First-principles data

According to r2SCAN+U+rVV10, NiKAsCl₆ (space group P312) has a Js of 0.098 T.
At the r2SCAN+rVV10 level, PbBa₄S₅ (space group I4) shows a density of states effective mass for electrons of 0.99 m0, an effective DOS Nc (T = 300 K) of 2.5e+19 cm^-3, an energy separation to the next conduction band of 0.37 eV, an effective hole mass of 1.5 m0, a hole DOS effective mass of 6.6 m0 and a Nv at 300 K of 4.2e+20 cm^-3.
According to r2SCAN+rVV10, C₂₄H₂₆Br₂Si₂ (space group P1̄) has a number of 3p electrons per silicon atom in filled states of 1.9, a number of 2p electrons per carbon atom in filled states of 3.2, a number of 1s electrons per hydrogen atom in filled states of 0.6, an occupied H 1s band center relative to the valence band maximum of -4.98 eV, a number of 4p electrons per bromine atom in filled states of 5.1 and an occupied Br 4p band center relative to the valence band maximum of -2.79 eV.
According to DFT (r2SCAN), InRhCoZr (space group F4̄3m) has a maximum spin moment within an atomic sphere of 1.57 μB.
According to r2SCAN+rVV10, GdOBr (space group P4/nmm) has a number of 4p electrons per bromine atom in filled states of 5.4 and an occupied Br 4p band center relative to the valence band maximum of -1.48 eV.
According to r2SCAN+U, SrMoB₂O₆ (space group R3̄) has a site-averaged Mo spin moment (incl. induced contributions) of 2 μB.
At the DFT (r2SCAN) level, Zn₂Rh₅Mn (space group I4/mmm) shows an E_f of -0.29 eV atom⁻¹.
According to DFT (r2SCAN), Sr2Pd3GaGe4 (space group P-4m2) has a reflectivity (450 nm) of 45 %, a reflectivity (550 nm) of 57 %, a reflectivity (633 nm) of 61 % and a reflectivity (650 nm) of 61 %.
According to DFT (r2SCAN), AlCuSr (space group P4/nmm) has an avg. Bader charge (Sr) of 1.22 e, an avg. Bader charge (Cu) of -2.20 e and an avg. Bader charge (Al) of 0.98 e.
According to DFT (r2SCAN), aluminum monoxycarbide (space group P4̄m2) has a single-crystal elastic constant C11 of 351 GPa, a single-crystal elastic constant C12 of 71.6 GPa, a single-crystal elastic constant C13 of 126 GPa, a single-crystal elastic constant C33 of 179 GPa, a single-crystal elastic constant C44 of 146 GPa and a single-crystal elastic constant C66 of 97.1 GPa.
According to r2SCAN+rVV10, Zr5Bi4 (space group I4/m) has a net spin magnetic moment including spin–orbit interaction of 2.47 μB per formula unit.
At the DFT (r2SCAN) level, half-Heusler BiNiHo shows a ΔE(VB1–VB2) of 0.00 eV.
According to DFT (r2SCAN), Zr₄HfSc₃ (space group Pmm2) has an E_f of 0.05 eV atom⁻¹.
According to DFT (r2SCAN), Sn₂ZnBa₂ (space group C2/m) has a reflectivity (450 nm) of 53 %, a reflectivity (550 nm) of 53 %, a reflectivity (633 nm) of 53 % and a reflectivity (650 nm) of 52 %.
At the r2SCAN+rVV10 level, In₅CuTe₈ (space group P4̄2m) shows an E_f of -0.40 eV atom⁻¹.
At the DFT (r2SCAN) level, WPuC₂ (space group Pnma) shows a maximum spin moment within an atomic sphere of 3.93 μB and an energy difference E_non-AM − EAM between the most stable non-altermagnetic and altermagnetic orders of -5.8 meV per magnetic atom.